Ti3AuC in Pm-3m by PBEsol (remark: without LO-TO splitting) → ω_max(Γ) 707 cm⁻¹
LiAgAuSn in F-43m by PET-OMat-S (machine-learned potential) (remark: without LO-TO splitting) → ω_max(Γ) 270 cm⁻¹